First-principles data

Sn3PtS6Te2 (space group Cm), point defect Ga_Sn (next to 4 S and 2 Te), sublattice concentration 1/12
functional: WC
calculated gap between filled and empty levels: 0.000 eV

PbZrO3 (space group P21/c), P substituting for O (next to 3 Zr), 1 in 24
functional: PBE0-1/3
calculated gap between filled and empty levels: 2.595 eV
net spin moment of the cell: 1 μB
largest spin moment on one atom: 0.419 μB

In5AlAs3Sb3 (space group P3m1), neutral point defect V_As (site 2 of 3), supercell of 36 atoms
functional: vdW-DF2
calculated gap between filled and empty levels: 0.000 eV

ordered Sn0.125Ge0.75Si0.125 (space group Amm2), neutral point defect Si_Ge (site 2 of 4), supercell of 32 atoms
functional: GFN1-xTB (tight binding)
calculated gap between filled and empty levels: 0.000 eV

Pb4SnS5 (space group C2/m)
functional: DFT (PBEsol)
calculated gap between filled and empty levels: 0.000 eV

Ga7P4As2Sb (space group Cm), neutral Ga vacancy (site 7 of 7), 42-atom cell
functional: DFT (LDA)
calculated gap between filled and empty levels: 0.000 eV

Ge2Si (space group P21), neutral point defect V_Ge (site 4 of 4), supercell of 24 atoms
functional: hybrid DFT (HSE06)
calculated gap between filled and empty levels: 0.000 eV

P2Se (space group P21/m), point defect Si_P (next to 3 P), sublattice concentration 1/16
functional: rVV10
calculated gap between filled and empty levels: 0.000 eV

Rb2MnCl6 (space group Fm-3m)
functional: HLE16
calculated gap between filled and empty levels: 0.592 eV

In5GaAl2As8 (space group Pm), neutral Al vacancy (site 1 of 2), 32-atom cell
functional: hybrid DFT (HSE06)
remark: doubtful: the moment doesn't fit the electron count, so bands are partly filled on this k-mesh
calculated gap between filled and empty levels: 0.000 eV
net spin moment of the cell: 1.75 μB
largest spin moment on one atom: 0.266 μB

chalcopyrite MgGeP2, point defect Pd_Mg, sublattice concentration 1/8
functional: M06-SX
calculated gap between filled and empty levels: 0.858 eV

ordered K0.5Na0.5SnCl3 (space group R3), neutral point defect V_Sn (6-fold site), supercell of 40 atoms
functional: hybrid DFT (HSE06)
calculated gap between filled and empty levels: 1.273 eV

SrLaAgSTe2 (space group Cmcm), point defect Bi_Te, sublattice concentration 1/12
functional: DFT (r2SCAN)
calculated gap between filled and empty levels: 0.000 eV

CuC4N2H4Cl2, neutral C-on-N antisite in a sheet, 26-atom cell
functional: HSE12
calculated gap between filled and empty levels: 2.912 eV
net spin moment of the cell: 1 μB
largest spin moment on one atom: 0.716 μB

NaCaCrH6 (space group F-43m), point defect Mn_Cr, sublattice concentration 1/4
functional: hybrid DFT (HSE06)
calculated gap between filled and empty levels: 2.326 eV
net spin moment of the cell: 11 μB
largest spin moment on one atom: 2.913 μB

black ZnP2, point defect Pd_P (site 4 of 4), dopant: Pd, 6.25%
functional: hybrid DFT (HSE06)
remark: doubtful: a missing or small moment may come from starting with too little spin, or none
calculated gap between filled and empty levels: 0.000 eV
net spin moment of the cell: 0.000 μB
largest spin moment on one atom: 0.000 μB

CsIn3 (space group F222), neutral point defect V_Cs (16-fold site), supercell of 24 atoms
functional: DFT (r2SCAN)
calculated gap between filled and empty levels: 0.000 eV

MgZn6Se5Te2 (space group R3m), neutral point defect V_Zn (site 2 of 6), supercell of 42 atoms
functional: BEEF-vdW
calculated gap between filled and empty levels: 0.000 eV

Ga5AlAsSb5 (space group P3m1), Ge substituting for Ga (site 2 of 5), 1 in 15
functional: DFT (r2SCAN)
calculated gap between filled and empty levels: 0.000 eV